DFT results

Ti8GeSi7 [P-1]; r2SCAN; average phonon frequency of the Ti atoms: 247 cm^-1; average phonon frequency of the Ge atoms: 204 cm^-1; average phonon frequency of the Si atoms: 341 cm^-1
Lu1 Mo1 O4 [C2/c]; r²SCAN+U; average phonon frequency of the Lu atoms: 129 cm^-1; average phonon frequency of the Mo atoms: 256 cm^-1; average phonon frequency of the O atoms: 448 cm^-1
sulphotsumoite (Bi3Te2S); r²SCAN+rVV10; average phonon frequency of the Bi atoms: 70 cm^-1; average phonon frequency of the Te atoms: 92 cm^-1; average phonon frequency of the S atoms: 172 cm^-1
C1 K2 O7 P1 Sb1 [P2_1/m]; r2SCAN; average phonon frequency of the K atoms: 133 cm^-1; average phonon frequency of the Sb atoms: 148 cm^-1; average phonon frequency of the C atoms: 992 cm^-1; average phonon frequency of the P atoms: 622 cm^-1; average phonon frequency of the O atoms: 483 cm^-1
Bi1 Ca1 O5 P1 [P-1]; r2SCAN; average phonon frequency of the Ca atoms: 205 cm^-1; average phonon frequency of the Bi atoms: 112 cm^-1; average phonon frequency of the P atoms: 635 cm^-1; average phonon frequency of the O atoms: 467 cm^-1
Ag2 Ba1 S4 Si1 [I222]; r2SCAN; average phonon frequency of the Ag atoms: 68 cm^-1; average phonon frequency of the Ba atoms: 80 cm^-1; average phonon frequency of the Si atoms: 387 cm^-1; average phonon frequency of the S atoms: 239 cm^-1
K2 O8 Pd1 S2 [P-1]; r2SCAN; average phonon frequency of the K atoms: 121 cm^-1; average phonon frequency of the Pd atoms: 187 cm^-1; average phonon frequency of the S atoms: 668 cm^-1; average phonon frequency of the O atoms: 507 cm^-1
NbO(AsO4) [P4/n]; r2SCAN; average phonon frequency of the Nb atoms: 261 cm^-1; average phonon frequency of the As atoms: 339 cm^-1; average phonon frequency of the O atoms: 466 cm^-1
Al1 La3 O1 [Pm-3m]; r²SCAN+rVV10; average phonon frequency of the La atoms: 97 cm^-1; average phonon frequency of the Al atoms: 173 cm^-1; average phonon frequency of the O atoms: 345 cm^-1
Ta8 W1 [I4/mmm]; r2SCAN; average phonon frequency of the Ta atoms: 124 cm^-1; average phonon frequency of the W atoms: 134 cm^-1
F7 Sn1 Y1 [P2_1/c]; r2SCAN; average phonon frequency of the Y atoms: 201 cm^-1; average phonon frequency of the Sn atoms: 230 cm^-1; average phonon frequency of the F atoms: 298 cm^-1
olivine Mn2GeO4; r²SCAN+U; average phonon frequency of the Mn atoms: 186 cm^-1; average phonon frequency of the Ge atoms: 292 cm^-1; average phonon frequency of the O atoms: 434 cm^-1
metavariscite-type InPO4·2H2O; r2SCAN; average phonon frequency of the In atoms: 168 cm^-1; average phonon frequency of the H atoms: 1673 cm^-1; average phonon frequency of the P atoms: 640 cm^-1; average phonon frequency of the O atoms: 479 cm^-1
HfTiO4 [P21212]; r2SCAN; average phonon frequency of the Hf atoms: 156 cm^-1; average phonon frequency of the Ti atoms: 290 cm^-1; average phonon frequency of the O atoms: 444 cm^-1
Cs2Pd3S4 [Fmmm]; r²SCAN+rVV10; average phonon frequency of the Cs atoms: 59 cm^-1; average phonon frequency of the Pd atoms: 151 cm^-1; average phonon frequency of the S atoms: 254 cm^-1
H1 In1 O2 [Pmn2_1]; r2SCAN; average phonon frequency of the In atoms: 169 cm^-1; average phonon frequency of the O atoms: 435 cm^-1; average phonon frequency of the H atoms: 1620 cm^-1